## In-Au-Sn compound In2Au2Sn [P-3m1, trigonal], (10-11) surface, d_slab = 10.1 Å
vdW-DF3-opt2 results
DOS within ~0.2 eV of EF: 0.454 states/eV per atom

## lanthanum zinc oxide La4Zn2O [I4/mmm, tetragonal], (001) surface, d_slab = 14.6 Å
DFT-PBEsol results
DOS within ~0.2 eV of EF: 0.880 states/eV per atom

## scandium nickel antimonide ScNi2Sb [P6_3/mmc, hexagonal]
SG4 results
DOS within ~0.2 eV of EF: 0.671 states/eV per atom

## Ta-Ir compound TaIr [Pmma, orthorhombic], (100) surface, d_slab = 13.7 Å
mBEEF results
DOS within ~0.2 eV of EF: 0.578 states/eV per atom

## NiAuIn2 [P-3m1], (11-20) surface, 6.2 Å film
DFT-r2SCAN results
remark: doubtful
DOS within ~0.2 eV of EF: 0.489 states/eV per atom

## ordered NbAs0.5P0.5 [Imm2, orthorhombic], (010) surface, d_slab = 5.1 Å
DFT-PBEsol results
DOS within ~0.2 eV of EF: 0.971 states/eV per atom

## Y-Ag-Sn compound YAgSn, (10-10)-oriented slab, t ≈ 8 Å, outermost Ag atoms replaced with Au
SOGGA results
DOS within ~0.2 eV of EF: 0.627 states/eV per atom

## Sr4Ca3Au2 [C2/m]
BEEF-vdW results
DOS within ~0.2 eV of EF: 0.972 states/eV per atom

## yttrium copper phosphide YCuP [P-6m2, hexagonal], (11-20) surface, d_slab = 5.8 Å
HISS results
DOS within ~0.2 eV of EF: 0.353 states/eV per atom

## Ag-Al compound Ag4Al [I4/m, tetragonal], (101) surface, d_slab = 10.2 Å
r2SCAN+D4 results
remark: doubtful
DOS within ~0.2 eV of EF: 0.324 states/eV per atom

## zirconium tin nitride Zr3SnN [Cmcm, orthorhombic]
r2SCAN+rVV10 results
DOS within ~0.2 eV of EF: 0.414 states/eV per atom

## Sc2NO [C2/c, monoclinic], (001) surface, d_slab = 8.9 Å
WC results
DOS within ~0.2 eV of EF: 0.255 states/eV per atom

## Au-Bi compound AuBi, (001)-oriented slab, t ≈ 12 Å, outermost Au atoms replaced with Pd
HSE12s+SOC results
remark: doubtful
DOS within ~0.2 eV of EF: 0.456 states/eV per atom

## W-Al compound W2Al5 [P4/mbm, tetragonal], (100) surface, d_slab = 4.6 Å
DFT-PBEsol results
DOS within ~0.2 eV of EF: 0.716 states/eV per atom

## zirconium tantalum sulfide Zr2TaS6 [C2/m, monoclinic], two-dimensional crystal, 2L
rVV10 results
DOS within ~0.2 eV of EF: 0.369 states/eV per atom

## Heusler HfNi2Ga, (110) surface, d_slab = 8.5 Å
DFT-r2SCAN results
DOS within ~0.2 eV of EF: 0.571 states/eV per atom

## Zr-Nb-Pd compound Zr4NbPd3 [P4/mmm, tetragonal], (110) surface, d_slab = 9.6 Å
r2SCAN+D3(BJ) results
DOS within ~0.2 eV of EF: 1.164 states/eV per atom

## scandium manganese phosphide ScMn4P2 [P4_2/mnm, tetragonal], (001) surface, d_slab = 9.1 Å
DFT (LDA) results
remark: doubtful
DOS within ~0.2 eV of EF: 0.865 states/eV per atom

## Zr-Ru-In compound ZrRuIn, (010)-oriented slab, t_film ≈ 12 Å, surface ∥ parent {001}_tet, Zn replacing the outermost In
HSE12s results
DOS within ~0.2 eV of EF: 0.605 states/eV per atom

## Ru-Pt compound Ru5Pt [P-6m2, hexagonal], (11-20) surface, d_slab = 4.1 Å
DFT-r2SCAN results
DOS within ~0.2 eV of EF: 1.406 states/eV per atom

## Pt-Au-Ga compound Pt2AuGa2 [P4/mbm, tetragonal], (100) surface, d_slab = 3.7 Å
DFT (LDA) results
DOS within ~0.2 eV of EF: 0.441 states/eV per atom

## Ru-Co-Al compound RuCo2Al, (110)-oriented slab, t ≈ 8 Å, outermost Al atoms replaced with Pt
DFT-PBEsol results
DOS within ~0.2 eV of EF: 1.210 states/eV per atom
spin polarization P close to the Fermi level: -26.82 %
largest atomic spin magnetic moment: 1.566 Bohr magnetons

## cesium rhodium arsenide CsRh2As2 [I4/mmm, tetragonal]
TM results
DOS within ~0.2 eV of EF: 0.318 states/eV per atom

## Mg-Ti-Au compound MgTiAu4 [Cmmm, orthorhombic]
MS-PBEl results
DOS within ~0.2 eV of EF: 0.339 states/eV per atom